Formula; Symmetry; Case; Theory; Remark; Result
GaAs (gallium arsenide); -; vacancy–O complex (V_Ga–O_As), charge -2, atom: Ga with 1 O at 2.00 Å and 3 As at 2.47 to 2.51 Å, 2.0 Å from the defect; r2SCAN; -; "Bader charge of Ga (ground state) 0.92 e; change in the Bader charge of Ga (from the perfect crystal) 0.25 e"
clean a-InGaZnO4 slab; -; "surface Ga atom (bonded to 4 O; 2.5 Å below the surface's top heavy atom)"; r2SCAN on r2SCAN+rVV10 geometries; one small patch, and a learned potential made the glass; "Bader charge of Ga (ground state) 1.88 e; Bader charge of Ga (with the core hole, counting its charge) 2.27 e"
wurtzite GaN; P63mc; P on N's site next to interstitial H, charge -1, atom: Ga with 1 H at 1.63 Å, 3 N at 1.99 to 2.00 Å and 1 P at 2.25 Å, 1.6 Å from the defect; r2SCAN; -; "Bader charge of Ga (ground state) 1.46 e; change in the Bader charge of Ga (from the perfect crystal) -0.15 e"
one Ga atom on free-standing monolayer 1T-HfSe2 with one Se vacancy in the upper face; -; where it lands from below; r2SCAN+rVV10; -; "Bader charge of Ga 0.62 e; Hirshfeld moment of Ga 0.00 μB; net spin moment 1 μB; shortest Ga-Se distance 2.78 Å"
β-Ga2O3; C2/m; C on O's site next to interstitial H, charge -1, on the O site with 3 Ga at 1.84 to 1.94 Å; r2SCAN; -; "Bader charge of Ga (one atom 3.1 Å from the defect's centre) 1.99 e; Bader charge of O (one atom 3.2 Å from the defect's centre) -1.30 e; Bader charge of O (one atom 3.3 Å from the defect's centre) -1.30 e; Bader charge of O (one atom 3.4 Å from the defect's centre) -1.30 e; Bader charge of O (mean over 2 atoms 3.5 Å from the defect's centre) -1.30 e"
isolated Ga atom on defective free-standing ML 1H-MoS2 (one V_S, upper S sublayer); -; where it lands from above; r2SCAN+rVV10; -; "Bader charge of Ga 0.42 e; Hirshfeld moment of Ga 0.04 μB; net spin moment 1 μB; shortest Ga-Mo distance 3.19 Å"
clean AlN(10-10) surface; -; "Ga atom (in CH3Ga; bonded to C, and to 2 N and Al of the surface) of reacted GaMe3 (split into CH3Ga (on Al and N) and 2 × CH3 (on Al)), coverage 1.08 per nm²"; r2SCAN on r2SCAN+rVV10 geometries; other products may be lower; "Bader charge of Ga (ground state) 1.40 e; Bader charge of Ga (with the core hole, counting its charge) 1.62 e; adsorbate's gain of Bader electrons with the core hole (which overstates the charge transfer) 0.43"
Si; Fd-3m; Ga on Si's site at the coherent twin boundary on (111), charge 0, with its carrier, as in a heavily doped crystal; r2SCAN (VASP); -; "Bader charge of Ga (on the site nearest the fault plane) 0.1 e; shortest Ga-Si distance (on the site nearest the fault plane) 2.386 Å; displacement of Ga off its site (on the site nearest the fault plane) 0.01 Å; Bader charge of Ga (far from the fault) 0.1 e; shortest Ga-Si distance (far from the fault) 2.375 Å; displacement of Ga off its site (far from the fault) 0.01 Å"
one Ga atom on free-standing graphene with a single C vacancy whose 3 rim atoms are replaced by N; -; where it lands; r2SCAN+rVV10; -; "Bader charge of Ga 0.68 e; Hirshfeld moment of Ga 0.00 μB; net spin moment 0 μB; shortest Ga-N distance 2.11 Å"
single Ga atom on suspended single-layer 1T-ZrS2 with one V_S in the top face; -; where it lands from below; r2SCAN+rVV10; -; "Bader charge of Ga 0.67 e; shortest Ga-S distance 2.67 Å"
tetragonal CuAl2 (copper dialuminide); I4/mcm, No. 140; Ga diffusion by exchange with a vacancy, on Al's site, paired with a vacancy of Al; r2SCAN; -; "Bader charge of Ga (in the lowest state) -0.32 e; magnetic moment of Ga (in the lowest state) 0.0 μB; relaxation volume (in the lowest state) -3.0 Å³; shortest Ga-Cu distance (in the lowest state) 2.55 Å; shortest Ga-Al distance (in the lowest state) 2.62 Å"
GaP (gallium phosphide); -; P vacancy (V_P), charge -1, atom: Ga with 4 P at 2.34 to 2.38 Å, 4.6 Å from the defect; r2SCAN; the vacancy's electrons may be shared out unevenly; "Bader charge of Ga (ground state) 0.79 e; change in the Bader charge of Ga (from the perfect crystal) -0.01 e"
an extra Ga atom in amorphous Si3N4; -; charge 0, mean over cells' lowest sites; r2SCAN; "a learned potential made the glass; the guest binds to a flaw of the glass in some cells; charge or spin leaves the guest in some cells"; "Bader charge of Ga 0.98 e; net spin moment 1 μB"
an extra Ga atom in amorphous SiO2; -; charge +3, mean over cells' lowest sites; r2SCAN; a learned potential made the glass; "Bader charge of Ga 2.02 e; net spin moment 0 μB"
cassiterite (tin dioxide); -; vacancy–Ga complex (V_O–Ga_Sn), charge +1, atom: Ga with 5 O at 1.84 to 1.98 Å, part of the defect; r2SCAN; -; Bader charge of Ga (ground state) 1.96 e
O(2×2)/Ru(0001) surface with hcp-site O at 1/4 ML coverage; -; "Ga atom (in CH3Ga; bonded to C, and to 3 Ru of the surface) of reacted GaMe3 (split into CH3Ga (on Ru) and 2 × CH3 (on Ru)), coverage 0.99 per nm²"; r2SCAN on r2SCAN+rVV10 geometries; other products may be lower; "Bader charge of Ga (ground state) 0.80 e; Bader charge of Ga (with the core hole, counting its charge) 0.72 e; adsorbate's gain of Bader electrons with the core hole (which overstates the charge transfer) 1.05"
pristine iridium (111) substrate; -; "Ga atom (in CH3Ga; bonded to C, and to 3 Ir of the surface) of reacted GaMe3 (split into CH3Ga (on Ir) and 2 × CH3 (on Ir)), coverage 0.98 per nm²"; r2SCAN on r2SCAN+rVV10 geometries; other products may be lower; "Bader charge of Ga (ground state) 0.90 e; Bader charge of Ga (with the core hole, counting its charge) 0.87 e; adsorbate's gain of Bader electrons with the core hole (which overstates the charge transfer) 1.00"
CuAu-I ordered As2GaIn; P-4m2, No. 115; As self-interstitial (As_i), In and Ga in alternate (001) planes (the real alloy is mostly random), charge +1; r2SCAN; -; "Bader charge of Ga (one atom 4.5 Å from the defect's centre) 0.68 e; Bader charge of As (one atom 4.6 Å from the defect's centre) -0.68 e; Bader charge of As (mean over 2 atoms 4.7 Å from the defect's centre) -0.68 e"
an extra Ga atom in amorphous Si4O5N2; -; charge +1, mean over cells' lowest sites; r2SCAN; a learned potential made the glass; "Bader charge of Ga 0.93 e; net spin moment 0 μB"
pristine (0001) facet of α-phase Al2O3; -; Ga atom (bonded to 3 C, and to O of the surface) of intact adsorbed GaMe3, coverage 0.73 per nm²; r2SCAN on r2SCAN+rVV10 geometries; at best metastable, as a reacted form is lower; "Bader charge of Ga (ground state) 1.43 e; Bader charge of Ga (with the core hole, counting its charge) 1.70 e; adsorbate's gain of Bader electrons with the core hole (which overstates the charge transfer) 0.21"
an extra Ga atom in amorphous AlN; -; charge +1, mean over cells; r2SCAN; "a learned potential made the glass; charge or spin leaves the guest in some cells"; "Bader charge of Ga (at the transition state of migration) 0.78 e; net spin moment (at the transition state of migration) 0 μB; distance from Ga to its nearest atom (at the transition state of migration) 1.94 Å; strain energy of the glass (at the transition state of migration) 4.14 eV"
hexagonal InN (indium nitride); P63mc, No. 186; Ga substituting for In at the I2 intrinsic stacking fault on (0001), charge 0; r2SCAN; -; "Bader charge of Ga (on the site nearest the fault plane) 1.63 e; distance from Ga to its nearest atom (on the site nearest the fault plane) 1.994 Å; Bader charge of Ga (far from the fault) 1.64 e; distance from Ga to its nearest atom (far from the fault) 1.991 Å; relaxation volume (far from the fault) -9.5 Å³"